Computed values

According to r²SCAN+U shifted to the HSE06 gap, Ni4Mo4O17(O2) in P1 has a calculated onset above band gap of 0.01 eV, an onset of direct absorption at 10 per μm of 4.99 eV, a direct absorption at 589 nm of 0.00 per μm and an efficiency of an ideal solar cell 0.5 μm thick by direct absorption of 12.6 %. According to r²SCAN+rVV10 shifted to the HSE06 gap, Rb8Bi2Se in Immm, no. 71 has a calculated onset above band gap of 0.24 eV, an onset of direct absorption at 10 per μm of 2.00 eV, a direct absorption at 589 nm of 15 per μm and an efficiency of an ideal solar cell 0.5 μm thick by direct absorption of 15.9 %. At the r²SCAN shifted to the HSE06 gap+SOC level, SrPbTe2 in P4/mmm, no. 123 shows a calculated onset above band gap of 0.11 eV, an onset of direct absorption at 10 per μm of 1.31 eV, a direct absorption at 589 nm of 67 per μm and an efficiency of an ideal solar cell 0.5 μm thick by direct absorption of 15.2 %. According to r²SCAN+rVV10 shifted to the HSE06 gap, Tl3Cr2O8 in R-3m, no. 166 has a calculated onset above band gap of 0.15 eV, an onset of direct absorption at 10 per μm of 0.91 eV, a direct absorption at 589 nm of 2.5 per μm and an efficiency of an ideal solar cell 0.5 μm thick by direct absorption of 17.0 %. At the r²SCAN shifted to the HSE06 gap level, Ca2In2O5 in Pnma shows a calculated onset above band gap of 0.78 eV, an onset of direct absorption at 10 per μm of 4.07 eV, a direct absorption at 589 nm of 0.00 per μm and an efficiency of an ideal solar cell 0.5 μm thick by direct absorption of 1.2 %. According to r²SCAN+U+rVV10 shifted to the HSE06 gap, KTl2MnCl6 in P-1, no. 2 has a calculated onset above band gap of 0.11 eV, an onset of direct absorption at 10 per μm of 4.59 eV, a direct absorption at 589 nm of 3.1 per μm and an efficiency of an ideal solar cell 0.5 μm thick by direct absorption of 21.5 %. According to r²SCAN+rVV10 shifted to the HSE06 gap, TlBiSeS in R3m has a calculated onset above band gap of 0.42 eV, an onset of direct absorption at 10 per μm of 1.89 eV, a direct absorption at 589 nm of 16 per μm and an efficiency of an ideal solar cell 0.5 μm thick by direct absorption of 17.2 %. According to r²SCAN+rVV10 shifted to the HSE06 gap, CsRbTlSb in Imm2, no. 44 has a calculated onset above band gap of 0.65 eV, an onset of direct absorption at 10 per μm of 1.26 eV, a direct absorption at 589 nm of 26 per μm and an efficiency of an ideal solar cell 0.5 μm thick by direct absorption of 3.6 %. According to r²SCAN shifted to the HSE06 gap, Rb2Pd3HfS6 in Fmmm, no. 69 has a calculated onset above band gap of 0.53 eV, an onset of direct absorption at 10 per μm of 2.84 eV, a direct absorption at 589 nm of 0.00 per μm and an efficiency of an ideal solar cell 0.5 μm thick by direct absorption of 8.0 %. According to r²SCAN+rVV10 shifted to the HSE06 gap, C12H11N3O3 in P-1, no. 2 has a calculated onset above band gap of 0.03 eV, an onset of direct absorption at 10 per μm of 2.88 eV, a direct absorption at 589 nm of 0.00 per μm and an efficiency of an ideal solar cell 0.5 μm thick by direct absorption of 6.0 %. At the r²SCAN+rVV10 shifted to the HSE06 gap level, Ta3SI7 in P3m1, no. 156 shows a calculated onset above band gap of 0.09 eV, an onset of direct absorption at 10 per μm of 1.68 eV, a direct absorption at 589 nm of 7.7 per μm and an efficiency of an ideal solar cell 0.5 μm thick by direct absorption of 31.0 %. According to r²SCAN+rVV10 shifted to the HSE06 gap, RaAcAgS3 in C2/m, no. 12 has a calculated onset above band gap of 0.15 eV, an onset of direct absorption at 10 per μm of 3.51 eV, a direct absorption at 589 nm of 0.00 per μm and an efficiency of an ideal solar cell 0.5 μm thick by direct absorption of 14.2 %. At the r²SCAN shifted to the HSE06 gap level, Y2ScCrS6 in P21/c, no. 14 shows a calculated onset above band gap of 0.07 eV, an onset of direct absorption at 10 per μm of 2.61 eV, a direct absorption at 589 nm of 0.00 per μm and an efficiency of an ideal solar cell 0.5 μm thick by direct absorption of 18.1 %. According to r²SCAN shifted to the HSE06 gap, MgZn4O5 in P3m1, no. 156 has a calculated onset above band gap of 0.01 eV, an onset of direct absorption at 10 per μm of 3.93 eV, a direct absorption at 589 nm of 0.00 per μm and an efficiency of an ideal solar cell 0.5 μm thick by direct absorption of 8.0 %. According to r²SCAN+U shifted to the HSE06 gap, Li2Ni5O10 in C2/m has a calculated onset above band gap of 0.18 eV, an onset of direct absorption at 10 per μm of 3.58 eV, a direct absorption at 589 nm of 0.00 per μm and an efficiency of an ideal solar cell 0.5 μm thick by direct absorption of 12.7 %. At the r²SCAN+rVV10 shifted to the HSE06 gap level, AuIn5Te8 in C2 shows a calculated onset above band gap of 0.58 eV, an onset of direct absorption at 10 per μm of 1.87 eV, a direct absorption at 589 nm of 18 per μm and an efficiency of an ideal solar cell 0.5 μm thick by direct absorption of 18.1 %. At the r²SCAN+rVV10 shifted to the HSE06 gap level, Ba4OSe2S in Imma, no. 74 shows a calculated onset above band gap of 0.31 eV, an onset of direct absorption at 10 per μm of 3.33 eV, a direct absorption at 589 nm of 0.00 per μm and an efficiency of an ideal solar cell 0.5 μm thick by direct absorption of 6.2 %. According to r²SCAN+rVV10 shifted to the HSE06 gap, Ba8Bi4H2O in I4/mmm has a calculated onset above band gap of 0.04 eV, an onset of direct absorption at 10 per μm of 1.99 eV, a direct absorption at 589 nm of 14 per μm and an efficiency of an ideal solar cell 0.5 μm thick by direct absorption of 29.8 %. According to r²SCAN+U+rVV10 shifted to the HSE06 gap, KTiVBr6 in C2/c, no. 15 has a calculated onset above band gap of 0.02 eV, an onset of direct absorption at 10 per μm of 4.08 eV, a direct absorption at 589 nm of 0.00 per μm and an efficiency of an ideal solar cell 0.5 μm thick by direct absorption of 10.7 %. According to r²SCAN shifted to the HSE06 gap, Cu2Zn3(AsO4)4 in P1 has a calculated onset above band gap of 0.04 eV, an onset of direct absorption at 10 per μm of 2.32 eV, a direct absorption at 589 nm of 0.00 per μm and an efficiency of an ideal solar cell 0.5 μm thick by direct absorption of 19.5 %. According to r²SCAN+U shifted to the HSE06 gap, Sr3NiInO6 in P21/c, no. 14 has a calculated onset above band gap of 0.15 eV, an onset of direct absorption at 10 per μm of 2.61 eV, a direct absorption at 589 nm of 0.00 per μm and an efficiency of an ideal solar cell 0.5 μm thick by direct absorption of 8.7 %. According to r²SCAN+rVV10 shifted to the HSE06 gap, Ba2Cd2P3 in C2/m, no. 12 has a calculated onset above band gap of 0.50 eV, an onset of direct absorption at 10 per μm of 1.97 eV, a direct absorption at 589 nm of 11 per μm and an efficiency of an ideal solar cell 0.5 μm thick by direct absorption of 20.6 %. At the r²SCAN shifted to the HSE06 gap level, Ag3PdF6 in P21/c, no. 14 shows a calculated onset above band gap of 0.08 eV, an onset of direct absorption at 10 per μm of 2.04 eV, a direct absorption at 589 nm of 21 per μm and an efficiency of an ideal solar cell 0.5 μm thick by direct absorption of 24.9 %. According to r²SCAN+U shifted to the HSE06 gap, La2CoO5 in P1, no. 1 has a calculated onset above band gap of 0.04 eV, an onset of direct absorption at 10 per μm of 1.82 eV, a direct absorption at 589 nm of 18 per μm and an efficiency of an ideal solar cell 0.5 μm thick by direct absorption of 27.9 %. According to r²SCAN+rVV10 shifted to the HSE06 gap, AgSbSBr2 in Cmcm, no. 63 has a calculated onset above band gap of 0.45 eV, an onset of direct absorption at 10 per μm of 2.67 eV, a direct absorption at 589 nm of 2.1 per μm and an efficiency of an ideal solar cell 0.5 μm thick by direct absorption of 22.1 %. At the r²SCAN+rVV10 shifted to the HSE06 gap level, SbOSe in C2, no. 5 shows a calculated onset above band gap of 0.55 eV, an onset of direct absorption at 10 per μm of 2.33 eV, a direct absorption at 589 nm of 5.8 per μm and an efficiency of an ideal solar cell 0.5 μm thick by direct absorption of 14.8 %. According to r²SCAN shifted to the HSE06 gap, YAgSnS4 in Imma has a calculated onset above band gap of 0.23 eV, an onset of direct absorption at 10 per μm of 2.75 eV, a direct absorption at 589 nm of 6.5 per μm and an efficiency of an ideal solar cell 0.5 μm thick by direct absorption of 25.1 %. According to r²SCAN+rVV10 shifted to the HSE06 gap, Cs2Se4S in P-1 has a calculated onset above band gap of 0.09 eV, an onset of direct absorption at 10 per μm of 2.17 eV, a direct absorption at 589 nm of 5.7 per μm and an efficiency of an ideal solar cell 0.5 μm thick by direct absorption of 28.1 %. According to r²SCAN shifted to the HSE06 gap, Na6AuF12 in P-1, no. 2 has a calculated onset above band gap of 0.02 eV, an onset of direct absorption at 10 per μm of 2.50 eV, a direct absorption at 589 nm of 0.00 per μm and an efficiency of an ideal solar cell 0.5 μm thick by direct absorption of 13.8 %. According to r²SCAN+U+rVV10 shifted to the HSE06 gap, IrVI6 in P-31m, no. 162 has a calculated onset above band gap of 0.10 eV, an onset of direct absorption at 10 per μm of 1.92 eV, a direct absorption at 589 nm of 6.2 per μm and an efficiency of an ideal solar cell 0.5 μm thick by direct absorption of 25.2 %. According to r²SCAN+U shifted to the HSE06 gap, ZnFeGe2O6 in P21/c has a calculated onset above band gap of 2.15 eV, an onset of direct absorption at 10 per μm of 4.85 eV, a direct absorption at 589 nm of 0.041 per μm and an efficiency of an ideal solar cell 0.5 μm thick by direct absorption of 1.9 %. According to r²SCAN+rVV10 shifted to the HSE06 gap, Ba2HfSe2S2 in I4/mmm, no. 139 has a calculated onset above band gap of 0.93 eV, an onset of direct absorption at 10 per μm of 2.65 eV, a direct absorption at 589 nm of 0.45 per μm and an efficiency of an ideal solar cell 0.5 μm thick by direct absorption of 14.9 %.